Calculations on Rb₂PdTe [Cmcm] with HSE yield an E_f of -0.83 eV per atom.

With GGA-PBE, we obtain for NaBaBO3 [C2/m] an E_f of -2.52 eV per atom.

With r2SCAN+rVV10, we obtain for Bi₂B₃O₆(BO₃) [C2] a net magnetic moment μ of 0.00 Bohr magnetons per atom.

With r²SCAN, we obtain for KMgAlH₆ [I4/mmm] a density of 1.52 g/cc and a cohesive energy (E_coh) of 2.45 eV per atom.

Calculations on CuMnCl₄ [P2₁/c] with r2SCAN+rVV10 yield an E_f of -1.22 eV per atom.

With r²SCAN, we obtain for Ba2SnWO6 [R3] a net magnetic moment μ of 0.00 Bohr magnetons per atom.

Calculations on MgCuP [Pnma] with HSEsol yield a mean atomic volume of 14.5 A^3/atom.

Calculations on KInSn₂S₆ [C2/m] with r2SCAN+rVV10 yield a mean atomic volume of 24.3 A^3/atom.

Calculations on Cs₂KAgCl₆ [Fm3̄m] with r2SCAN+rVV10 yield a density of 3.33 g/cc, a decomposition energy (negative if stable) of 70 meV atom⁻¹ and a cohesive energy (E_coh) of 2.95 eV per atom.

With r²SCAN, we obtain for Mg₂In [P6̄2m] a mean atomic volume of 22.6 A^3/atom.

Calculations on Ge(TeO₃)₂ [P2₁/c] with r2SCAN+rVV10 yield an E_f of -1.37 eV per atom.

With r2SCAN+rVV10, we obtain for AlSiTe₃ [P3̄1m] a density of 4.99 g/cc, a decomposition energy (negative if stable) of -26 meV atom⁻¹ and a cohesive energy (E_coh) of 3.54 eV per atom.